{"compound": "a-GaZnO (Ga:Zn = 2:1)", "system": "Ga atom (bonded to 4 O; 3.68 Å from the defect) at an O vacancy (charge 0; the missing O was bonded to 2 Ga and 1 Zn; nearest metals Ga at 1.5 Å, Ga at 1.6 Å, Zn at 2.4 Å, Zn at 3.1 Å and Ga at 3.2 Å)", "method": "r2SCAN meta-GGA", "remark": "not checked against measurements; a learned potential made the glass; with the core hole its sign may differ", "initial-state gallium 1s core-electron binding energy minus its mean value in the film without defects [eV]": -0.23, "change in the atom's initial-state Ga 1s binding energy on introducing the defect [eV]": -0.03}
{"compound": "a-InGaO (In:Ga = 1:5)", "system": "Ga atom (bonded to 5 O; 2.68 Å from the defect) at interstitial H (charge -1; as a hydroxyl; nearest metals Ga at 2.2 Å, Ga at 2.3 Å, Ga at 2.3 Å, Ga at 2.6 Å and Ga at 2.7 Å)", "method": "r2SCAN meta-GGA", "remark": "not checked against measurements; a learned potential made the glass; metals trap two of the electrons, and in HSE06 such forms are almost never as stable as charge +1; includes a lasting rearrangement of the glass; without the cell's charged background, about 0.2 eV higher per unit of positive charge; with the core hole its sign may differ", "initial-state gallium 1s core-electron binding energy minus its mean value in the film without defects [eV]": -0.36, "change in the atom's initial-state Ga 1s binding energy on introducing the defect [eV]": -0.14}
{"compound": "a-InGaO (In:Ga = 1:2)", "system": "Ga atom (bonded to 4 O; 3.16 Å from the defect) at interstitial H (charge +1; as a hydroxyl; nearest metals In at 2.5 Å, In at 2.5 Å, In at 2.7 Å, Ga at 2.7 Å and Ga at 2.7 Å)", "method": "r2SCAN meta-GGA", "remark": "not checked against measurements; a learned potential made the glass; without the cell's charged background, about 0.2 eV higher per unit of positive charge; with the core hole its sign may differ", "initial-state gallium 1s core-electron binding energy minus its mean value in the film without defects [eV]": -0.39, "change in the atom's initial-state Ga 1s binding energy on introducing the defect [eV]": 0.25}
{"compound": "amorphous indium gallium zinc oxide with an atomic ratio of In:Ga:Zn = 2:3:1", "system": "Ga atom (bonded to 4 O; 3.89 Å from the defect) at interstitial H (charge +1; as a hydroxyl; nearest metals Zn at 2.5 Å, Ga at 2.6 Å, In at 2.6 Å, In at 2.7 Å and In at 2.7 Å)", "method": "r2SCAN meta-GGA", "remark": "not checked against measurements; a learned potential made the glass; without the cell's charged background, about 0.2 eV higher per unit of positive charge; with the core hole its sign may differ", "initial-state gallium 1s core-electron binding energy minus its mean value in the film without defects [eV]": 0.30, "change in the atom's initial-state Ga 1s binding energy on introducing the defect [eV]": 0.04}